Simulation summary

Formula; Space group; Method; Remark; θ_D from elastic constants [K]
CsMg4SbBi2; P4/mmm; DFT-LDA; -; 185.9
intermetallic TiCuGa2; #123; DFT (PBEsol); -; 437.7
manganese tungsten boride MnW3B8; #69; MACE-MPA-0 (machine-learned potential); not the ground state; 590.0
Sr5SSe4; #139; DFT (PBEsol); -; 278.2
magnesium zinc selenide Mg3ZnSe4; #8; MACE-MPA-0 (machine-learned potential); -; 256.7
lanthanum gold antimonide LaAuSb; #156; DFT (PBEsol); -; 232.6
intermetallic Sr2BaGa; #99; HSE06 hybrid DFT; -; 165.1
magnesium tantalum sulfide MgTa2S6; #12; r2SCAN meta-GGA; -; 164.5